We ran SevenNet-0 (machine-learned potential) on YCo5 (space group P6/mmm) (-2% uniaxial strain along [11-20]) and found that its energy relative to the unstrained cell is 2.040 meV/atom and its uniaxial stress, positive in tension is -2.367 GPa. When wurtzite-stannite CdCu2SiS4 (+1.5% biaxial strain in the (010) plane, other dimensions held) is calculated with r2SCAN meta-GGA, the energy relative to the unstrained cell is 4.627 meV/atom and the mean in-plane stress, positive in tension is 2.676 GPa. When Ruddlesden–Popper Nb2SrLi2O7 (space group I4/mmm) (-1% biaxial strain in the (001) plane) is calculated with r2SCAN meta-GGA, the energy relative to the unstrained cell is 2.612 meV/atom and the mean in-plane stress, positive in tension is -3.442 GPa. When Co2Pt2Cu3 (space group C2/m) (+1.5% biaxial strain in the (001) plane, other dimensions held) is calculated with EAM (force field), the energy relative to the unstrained cell is 6.186 meV/atom and the mean in-plane stress, positive in tension is 5.265 GPa. We ran GFN1-xTB (tight binding) on InGa4P2As3 (space group Imm2) (-3% biaxial strain in the (001) plane) and found that its energy relative to the unstrained cell is 12.85 meV/atom and its mean in-plane stress, positive in tension is -3.014 GPa. We ran MACE-MPA-0 (machine-learned potential) on Ni2Ge (space group P4/nmm) (+2% biaxial strain in the (001) plane, other dimensions held) and found that its energy relative to the unstrained cell is 9.516 meV/atom and its mean in-plane stress, positive in tension is 5.756 GPa. When ordered Hg0.375Zn0.625S0.75Se0.25 (space group P3m1) (+1.6% biaxial strain in the (0001) plane) is calculated with optPBE-vdW, the energy relative to the unstrained cell is 3.202 meV/atom and the mean in-plane stress, positive in tension is 1.419 GPa. When GeSbTe3 (space group P21/m) (+2.25% shear strain between [010] and [100]) is calculated with rev-vdW-DF2, the energy relative to the unstrained cell is 0.486 meV/atom and the shear stress is 0.237 GPa. When PbCaBa (space group Pnma) (-1% biaxial strain in the (100) plane) is calculated with r2SCAN meta-GGA, the energy relative to the unstrained cell is 1.745 meV/atom and the mean in-plane stress, positive in tension is -0.621 GPa. When 3R-MoS2 (space group R3m) (+4.5% shear strain between [11-20] and [0001]) is calculated with PET-OMat-S+D3(BJ) (machine-learned potential), the energy relative to the unstrained cell is 1.467 meV/atom and the shear stress is 0.594 GPa. We ran DFT (PBEsol) on PbPdI6 (space group R-3m) (+1.5% biaxial strain in the (0001) plane, other dimensions held) and found that its energy relative to the unstrained cell is 1.602 meV/atom and its mean in-plane stress, positive in tension is 0.403 GPa. When Mo3W2Nb4 (space group P-3m1) (-1% biaxial strain in the (0001) plane) is calculated with DFT (PBEsol), the energy relative to the unstrained cell is 3.492 meV/atom and the mean in-plane stress, positive in tension is -3.185 GPa. When ordered Cs0.5K0.5CuC2 (space group P4/mmm) (+1.5% biaxial strain in the (001) plane) is calculated with r2SCAN meta-GGA, the energy relative to the unstrained cell is 1.268 meV/atom and the mean in-plane stress, positive in tension is 0.575 GPa. We ran PET-OMat-S (machine-learned potential) on Heusler MnCo2Si (space group Fm-3m) (-2.4% biaxial strain in the (001) plane) and found that its energy relative to the unstrained cell is 8.711 meV/atom and its mean in-plane stress, positive in tension is -4.724 GPa. We ran MACE-MPA-0 (machine-learned potential) on Ni2CoFeB4 (space group Pm) (-3% uniaxial strain along [100]) and found that its energy relative to the unstrained cell is 8.523 meV/atom and its uniaxial stress, positive in tension is -11.93 GPa. We ran MACE-MPA-0 (machine-learned potential) on Al4Ag2PtIr (space group P4mm) (-1.5% uniaxial strain along [100]) and found that its energy relative to the unstrained cell is 1.177 meV/atom and its uniaxial stress, positive in tension is -1.752 GPa.